Computed values

compound; space group; system; theory; remark; result
scandium trialuminide; Pm-3m; randomly placed Ir atoms on Al sites, 16% of Al sites, equivalent to 12.0 per 100 total lattice sites; r2SCAN on PBEsol geometries; -; "estimated relative weight of Sc states in the Fermi-level PDOS 47 %; estimated relative weight of Al states in the Fermi-level PDOS 19 %; estimated relative weight of Ir states in the Fermi-level PDOS 34 %"
chlorine-terminated silicon (111) with one Si-Cl bond per top-layer atom; -; etch step (*Si)3SiCl + NH3(g) → (*Si)3Si(NH2) + HCl(g) (NH3 replacing Cl), 1.15 nm² surface cell; transition-state theory on rev-vdW-DF2//r2SCAN+rVV10; r2SCAN+rVV10 missed its lab check on barriers; "log10 reaction rate (s⁻¹ per free site, from gas, 1 Torr, 25 °C) -11.9; log10 reaction rate (s⁻¹ per free site, from gas, 1 Torr, 250 °C) -6.2; log10 reaction rate (s⁻¹ per free site, from gas, 1 Torr, 600 °C) -3.1; log₁₀[k(25 °C)/s⁻¹] for reaction from the adsorbed complex -5.4"
amorphous HfO2 on amorphous InGaZnO4; -; "Hf atom (bonded to 5 O at 1.98 to 2.17 Å and 1 F at 2.72 Å; bonded to the added F; 0.9 Å into the amorphous HfO2 from the interface) at an O vacancy with added F (charge +1; 0.9 Å into the amorphous InGaZnO4 from the interface) in a stack"; r2SCAN ΔSCF on HSE06 geometries; "atoms' shifts narrowly missed their lab check; one small model of the interface; includes a wider rearrangement of the stack; the frozen core made Hf's shifts 21% too large in test molecules"; Hf 4f BE shift (reference: mean peak position inside the amorphous HfO2, defect absent) 0.21 eV
single Nb adatom on 1L-WS2; -; -; transition-state theory on r2SCAN+rVV10; "this method missed its lab check on barriers; the adatom is metastable, as it's lower once it enters or rearranges the surface"; "hopping rate per path in the easiest direction at 25 °C 2000 s⁻¹; hopping rate per path in the easiest direction at 100 °C 180000 s⁻¹; hopping rate per path in the easiest direction at 250 °C 3.2e+07 s⁻¹; hopping rate per path in the easiest direction at 400 °C 5.5e+08 s⁻¹"
a-In-Zn-O (cation ratio In:Zn = 2:1); -; In atom (bonded to 6 O at 2.06 to 2.33 Å) (the lower in coupling of 2 such), quenched structure 6, no defects; LAK on r2SCAN geometries; "such values missed their lab check, which had only other elements; a learned potential made the glass"; C_Q (e²qQ/h) of ¹¹⁵In -236 MHz
interstitial O near the interface of amorphous SiO2 on amorphous InGaZnO4 (model 2); -; 0.4 Å into the amorphous SiO2 from interface 2, bonded to 2 O at charge +2, bonded to 1 Si + 2 Zn at charge -2, Fermi level at the VBM of amorphous InGaZnO4, against O2 molecules; DFT-HSE06; "one site in one model; not checked against measurements"; "formation energy, charge state +2 -1.03 eV; formation energy, charge state +1 0.23 eV; formation energy, charge state 0 1.52 eV"
TaH3(cyclo[CCHCHCHCH])Cp adsorbed on N-terminated ε-TaN(10-11); -; -; rev-vdW-DF2; "this method missed its lab check; an adsorbate's ring lies on the surface, and has nearly left its metal"; formation energy, ΔE_form, using solid Ta, CH4 gas and H2 gas as references 5.75 eV
Si2H6 adsorbed on Si-terminated NbSi2(10-12) precovered with 6.5 Br per nm²; -; 1.53 nm² cell; rev-vdW-DF2; "the surface itself rearranges; an adsorbed state may be short-lived"; "maximum Si–H bond distance in the adsorbate 1.50 Å; length of the Si–Si bond in the adsorbed state 2.35 Å"
a-In-Ga-O (cation ratio In:Ga = 1:5); -; "O atom (bonded to 2 In and 1 Ga; 3.06 Å from the defect) at an O vacancy (charge +2; the missing O was bonded to 3 Ga; nearest metals Ga at 1.9 Å, Ga at 1.9 Å, Ga at 2.0 Å, Ga at 3.5 Å and Ga at 3.6 Å)"; DFT-r2SCAN; "such values missed their lab check; a learned potential made the glass"; "¹⁷O quadrupolar coupling constant C_Q 5.57 MHz; quadrupolar asymmetry parameter ηQ 0.62"
alpha-quartz SiO2; P3221; Mg on Si's site next to S on O's site, in its lowest form at each charge; DFT-HSE06; not checked against measurements; "acceptor ionization energy (-/0) 3.92 eV; pressure coefficient of the (0/-1) transition level relative to the valence band maximum 120 meV/GPa; linear pressure coefficient of E_CBM − ε(0/-1) -15 meV/GPa"
HfO2(-111) (monoclinic, fluorinated surface, 18.3 F/nm²); -; ligand transfer F* + SnCl4 → Cl* + SnFCl3, which hands Cl to a top Hf atom (originally bonded to 5 F and 3 O), 1.31 nm² surface cell; rev-vdW-DF2//r2SCAN+rVV10; "not checked against measurements; the starting site has a lower form; the surface is metastable, as it has a lower form"; "most strongly bound state energy found, relative to the isolated reactants -0.30 eV; ΔEr from the lowest-energy bound state found to the separated products 1.04 eV"
a-In-Zn-O (cation ratio In:Zn = 1:2); -; "Zn atom (bonded to 3 O; to 4 O without the defect; 1.63 Å from the defect) at an O vacancy with one H 2.9 Å away (charge -1; as H on metal; the missing O was bonded to 1 In and 3 Zn; the metals nearest to the vacant site are Zn at 1.5 Å, Zn at 1.6 Å, Zn at 1.9 Å, In at 2.7 Å and In at 2.9 Å)"; DFT-r2SCAN; "such values missed their lab check; a learned potential made the glass; metals trap two of the electrons, and in HSE06 such forms are almost never as stable as charge +1"; "nuclear quadrupole coupling constant C_Q of ⁶⁷Zn 10.0 MHz; quadrupolar asymmetry parameter ηQ 0.69"
gaseous IrCp(PF3); -; name: (cyclopentadienyl)(trifluorophosphine)iridium; G0W0@ωB97X-D3(BJ)//ωB97X-D3(BJ); "not checked against measurements; a ground state's spin is unsure"; "negative of the energy of occupied level 19 relative to vacuum, counted from the highest, degenerate levels grouped 15.7 eV; negative of the energy of occupied level 20 relative to vacuum, counted from the highest, degenerate levels grouped 16.9 eV; negative of the energy of occupied level 21 relative to vacuum, counted from the highest, degenerate levels grouped 18.2 eV; negative of the energy of occupied level 22 relative to vacuum, counted from the highest, degenerate levels grouped 18.5 eV; negative of the energy of occupied level 23 relative to vacuum, counted from the highest, degenerate levels grouped 18.6 eV; negative of the energy of occupied level 24 relative to vacuum, counted from the highest, degenerate levels grouped 18.7 eV"
bixbyite scandium sesquioxide; -; Si dopant on an O site (Si_O); DFT-HSE06; "a charge may not be stable; the host's gap may be too narrow"; "acceptor ionization energy (-/0) 4.88 eV; (-/0) acceptor level below the conduction band 0.84 eV; (2-/-) double acceptor level above the valence band 4.92 eV; (2-/-) double acceptor level below the conduction band 0.79 eV"
orthorhombic-phase Hf0.5Zr0.5O2 with TiN(111) top and bottom electrodes; -; "Ti atom (bonded to 1 O at 2.01 Å and 6 N at 2.17 to 2.24 Å; bonded to the added O; 2.5 Å into the electrode from the electrode's outer plane that the polarization points away from) at interstitial O (2.6 Å into the electrode from the electrode's outer plane that the polarization points towards) in a stack"; PBEsol ΔSCF on r2SCAN geometries; "atoms' shifts narrowly missed their lab check; one small model of the interface; a lower structure may be missing; the stack's own moments are left out"; "Ti 2p BE shift vs. the same atom without the defect 0.33 eV; initial-state term of ΔEB(Ti 2p) relative to the same atom in the defect-free model 0.36 eV; final-state contribution to the Ti 2p core-level shift relative to the same atom without the defect -0.03 eV"
bare GaN(10-10) surface; -; ordered monolayer of the carboxylic acid C9H18O2 (R-COOH → RCOO* + H*, R = octyl, H* on a surface anion), surface density 2.43 molecules per nm², 2 in each cell; r2SCAN+rVV10 on rev-vdW-DF2 geometries; "this kind of calculation missed its lab check; such changes were mostly too negative"; coating-induced work function change Δφ from the vacuum level shift under flat-band conditions -1.16 eV
wolfram; Im-3m; adsorbed atomic N on the (110) surface, N adsorbed at the step and coordinated to 2 W at its edge and 1 W at its base, on unreconstructed stepped (5 4 -1) with 11.6 Å terraces and steps parallel to [1-11], one N every 8.2 Å along the step; DFT-PBEsol; "not checked against measurements; on a coarse k-mesh; may be a saddle"; E − E(most stable step site) 0.22 eV
reaction AlH3(N(CH3)3)* → AlH2(N(CH3)3)* + H* on Al/Co-terminated CoAl(110) precovered with 14.3 Al per nm²; -; surface cell area 0.91 nm²; harmonic transition-state theory on optB88-vdW//rev-vdW-DF2; "the same calculation in rev-vdW-DF2 missed its lab check on clean surfaces' barriers; the barrier may be too high, as the path starts above the reactants' lowest state; may be too fast, as any rise to the separated fragments isn't counted"; "log10 of the forward rate constant in s⁻¹ at 200 °C 8.7; log10 of the forward rate constant in s⁻¹ at 300 °C 9.6; log10 of the forward rate constant in s⁻¹ at 400 °C 10.3; log₁₀ of the surface reaction probability per collision from the gas phase at 300 °C 0.0"
the reaction Rh(C2H4)2(acac)* → Rh(CH3C(O)CHC(CH2)O)(C2H4)2* + H* on Rh(111) precovered with 15.9 Si per nm²; -; 1.57 nm² cell, acac: acetylacetonate; rev-vdW-DF2; this method missed its lab check on clean surfaces' barriers; "activation energy (Ea) relative to the adsorbed reactant state 1.78 eV; reverse activation barrier from the separately adsorbed products 2.71 eV; transition-state level on the energy profile, with the gas-phase reactant as zero 0.78 eV"
α-quartz germanium(IV) oxide; P3121; N dopant on an O site adjacent to a H interstitial defect (N_O–H_i), net charge 0 e; DFT-r2SCAN; such values missed their lab check; "initial-state Ge 2p BE shift vs. the perfect crystal (avg. of 2 atoms, 2.0 Å from defect center) -0.15 eV; initial-state O 1s core-level binding-energy shift relative to the perfect crystal (single atom 2.7 Å from the defect center, lower value of the 2 inequivalent sites at that distance) -0.12 eV; O 1s BE(defective) − BE(pristine), initial state only, single atom, higher-valued of 2 kinds of site at 2.7 Å from the defect centre 0.18 eV; initial-state ΔBE(O 1s) vs. defect-free crystal (single atom at r = 2.9 Å from defect center) -0.14 eV; initial-state ΔBE(O 1s) vs. defect-free crystal (single atom at r = 3.0 Å from defect center) 0.00 eV; initial-state O 1s core-level binding-energy shift relative to the perfect crystal (single atom 3.1 Å from the defect center, lower value of the 2 inequivalent sites at that distance) -0.17 eV"
Zn-substituted AlP (F-43m, 3.12% Zn occupancy on the Al site, 7.6×10²⁰ cm⁻³); -; neutral dopants arranged periodically, fixed undoped r2SCAN cell, without spin-orbit interaction; TASK on r2SCAN geometries; not checked against measurements; calculated EC − EV of the undoped host 2.492 eV
AlN(10-10), with one OH on each top Al and one H on each top N, after replacing 6.5 OH per nm² by Br; -; 0.93 nm² cell; r2SCAN+rVV10; "from a provisional projection; the starting surface has a lower form"; "bond-averaged Br-Al ICOHP for added Br atoms with Al coordination number 1 -6.70 eV; average covalent bond order ICOBI between Br and Al for newly added Br bonded to 1 Al 0.88"
gallium monoarsenide; F-43m; Ga on As's site at the Ga core of the Lomer edge dislocation, Burgers vector 1/2⟨110⟩, line along ⟨110⟩, glide plane (001), core structure: 5/7 ring, one defect per 16.0 Å of line; DFT-r2SCAN; the crystal between the cell's cores is strongly sheared; "shortest bond length of Ga at the dislocation core in the 0 charge state 2.39 Å; Löwdin atomic charge of Ga at the dislocation core (defect charge state 0) -0.13 e; distance of the lowest-energy site from the dislocation core centre, charge state 0 5.7 Å; excess Voronoi volume of its most stable site in the clean dislocation core, for charge state 0 -0.9 %"
reaction Al(C2H5)2(hfac)* → Al(C2H5)2* + hfac* on Al/Cu-terminated η2-CuAl(001) (axes b < c < a); -; hfac: hexafluoroacetylacetonate; optB88-vdW//rev-vdW-DF2; "the same calculation in rev-vdW-DF2 missed its lab check; a lower path, on which other bonds change too, may exist; only an estimate, as no saddle converged"; "activation energy (Ea) relative to the adsorbed reactant state 1.76 eV; transition-state level on the energy profile, with the gas-phase reactant as zero -1.40 eV"
interstitial O near the interface of SiO2 on the polar faces of Al0.25Ga0.75N; -; 0.4 Å into the amorphous SiO2 from interface 2, the N face, (000-1), of Al0.25Ga0.75N against SiO2, bonded to 1 N + 1 Si at charge +1, bonded to 1 Al + 1 Ga + 1 Si at charge -2; DFT-HSE06; one site in one model; "net spin magnetic moment in charge state 0 0.00 Bohr magnetons; nearest-neighbor distance of the O atom, to N, charge state 0 1.440 Å; intrinsic atomic orbital charge, O atom, q = 0 -0.55 e"
In(OH)2(H2O)-AsH2 (InAs cluster model) + H2O at TS1 of aqueous In-As bond cleavage; -; "no further explicit waters, etchant at 1 mol/L, hydrolysis; at this point: 2 H transfers"; ωB97M-V/SMD//B3LYP-D4; -; "In-As WBO (bond to leaving group) 0.73; IAO net charge q(In) of the central atom 1.42 e; IAO charge on the leaving As 0.04 e"
F-covered Ru(10-10) at a coverage of 17.4 F atoms/nm², starting from the clean surface; -; 0.92 nm² surface cell; r2SCAN+rVV10; "a rebuilt layer, which a real surface needn't reach; its electronic state is in doubt; r2SCAN+rVV10's magnetism here may be an artefact"; broken back-bond count per simulation cell 8
O vacancy in amorphous In–Ge–O with a cation ratio In:Ge of 5:1; -; mean across sites; HSE06 + transition-state theory with r2SCAN prefactors; "a learned potential made the glass; not checked against measurements; leaves out hops that are too fast for the theory, which lowers the mean"; "common logarithm of the vacancy jump frequency in s⁻¹ over the lowest barrier, charge state +2, at 100 °C 4.1; common logarithm of the vacancy jump frequency in s⁻¹ over the lowest barrier, charge state +2, at 250 °C 6.6; common logarithm of the vacancy jump frequency in s⁻¹ over the lowest barrier, charge state +2, at 400 °C 8.0"
gas-phase reaction PtF6 + CH3OH → Pt(CH3O)F5 + HF; -; -; ωB97M-V//ωB97X-D3(BJ); "this method missed its lab check on activation energies; strong spin-orbit coupling is left out"; relative enthalpy of the triplet transition state for step 1 of 2 at 298 K (separated reactants = 0) -65.8 kJ mol⁻¹
zircon-type hafnium(IV) silicate; -; Zn dopant on a Hf site (Zn_Hf), M_tot = 0 μ_B at q = 0, M_tot = 1 μ_B at q = -1, metastable state at q = -1; DD-r2SCAN; "a lower electronic state was found; one charge is never the lowest (negative U); one vibration describes it poorly; such barriers missed their lab check, and real ones can be far lower"; "Marcus barrier height for electron trapping at the defect with charge 0 0.47 eV; classical hole trapping barrier from configuration-coordinate potential energy curves, defect charge -1 before capture 0.46 eV; hole capture barrier from Marcus theory (initial charge state -1) 0.27 eV"
polar orthorhombic (Pca21) ZrO2 with Y on 12.5% of the cation sites and compensating vacancies on 3.12% of the O sites; -; (001)-oriented film at +2% biaxial strain, single Zr28Y4O62 special quasirandom structure, lowest unconstrained polarization-switching path found for 32 formula units; HSE06 on r2SCAN+rVV10 geometries; a more distorted form of the stress-free polar phase is lower; calculated band gap Eg (at the transition state) 4.87 eV
gaseous Sc(NH2)(OiPr)2; -; name: amidodiisopropoxoscandium; binary-encounter-Bethe (BEB) theory on G0W0 levels//ωB97X-D3(BJ); not checked against measurements; "σ_max (total electron-impact ionization) 28.3 Å²; position of the maximum in the electron ionisation cross-section 76 eV"